Calculations on a (110) film of ZrNi2Ga (roughly 8 Å in thickness, outermost Ga sites occupied by In) with GGA-PBEsol yield a nearest-neighbor distance averaged over all atoms of 2.541 Å, a thickness d from the bottommost to the topmost atom of 6.810 Å and a distance from a substituted site to the nearest host atom in the film of 2.659 Å.